Calculated properties

| Crystal | Space group | System | Functional | Remark | Result | experimental value |
|---|---|---|---|---|---|---|
| ordered HfCoSi₀.₅Ge₁.₅ | Amm2 | - | HSE06 hybrid DFT | - | cell volume per atom 15.2 Å3/atom | - |
| cinnabar-type HgSe | P3₂21 | [11-20], [1-100] shear strain component = +2.4% | GW (G₀W₀@HSE06) | - | computed VBM–CBM gap 1.71 eV | unstrained HgSe (F-43m): band gap = 0.0 eV (zero-gap material) |
| Fe₂NiZnP | P4/mmm | - | WC | not the ground state | magnetic moment per atom 0.82 μB/atom | - |
| Sn3Ge | I-42d | - | rMS-RPBEl | - | cell volume per atom 25.2 Å3/atom | - |
| Y₄CoNi₃Sn₂ | Cm | biaxially strained by -1.5% in the (010) plane | r2SCAN meta-GGA | - | lattice parameter a 7.597 angstrom; unit cell dimension b 7.681 angstrom; lattice parameter c 7.073 angstrom; crystal density 6.917 g cm⁻³; average nearest-neighbor distance 2.604 angstrom; shortest Sn–neighbor distance in the first coordination shell 2.704 angstrom | - |
| BeHgZn₂Te₂Se₂ | P1 | - | r2SCAN meta-GGA | - | computed VBM–CBM gap 1.44 eV | - |
| CH₄N₂S | P2₁2₁2 | - | HSE06+D3(BJ) | - | computed direct gap Eg,dir 4.737 eV | - |
| K5AuO2Se | P4/mmm | - | r2SCAN meta-GGA | - | cell volume per atom 28.3 Å3/atom | - |
| V₂Ti₄C₃N₃ | P3m1 | - | r2SCAN+rVV10 | - | magnetic moment per atom 0.21 μB/atom | - |
| CrRu₃ | Pm-3m | - | r2SCAN meta-GGA | - | crystal density 11.23 g cm⁻³; average nearest-neighbor distance 2.648 angstrom; lattice parameter a 3.745 angstrom; Ru-site bond length averaged over the 12 nearest neighbours 2.648 angstrom | - |
| U₃ReO₁₂ | Im-3m | - | r2SCAN meta-GGA | - | cell volume per atom 16.8 Å3/atom | - |
| Co3Pt2PdNi6 | Pmm2 | - | HSE06 hybrid DFT | - | computed VBM–CBM gap 0.00 eV | - |
| CO₂ | P4₂/mnm | pressure: 1 GPa | rVV10 | - | electron effective mass 0.73 mₑ | - |
| CoAg3 | Pm-3m | - | HSE06 hybrid DFT | doubtful | spin polarization near the Fermi level 3.58 % | - |
| Rb2BaSiSe4 | I-42m | - | SG4 | - | softest optical mode frequency at q = 0 (negative if unstable) -29.33 cm⁻¹; mean electronic dielectric constant ε∞ 4.281; orientationally averaged refractive index in the long-wavelength limit 2.069; linear birefringence (e-ray index minus o-ray index) 0.111 | - |
| Nb₃MoCo₂Cu₂ | P4mm | - | DFT (PBEsol) | - | softest optical mode frequency at q = 0 (negative if unstable) -60.87 cm⁻¹ | - |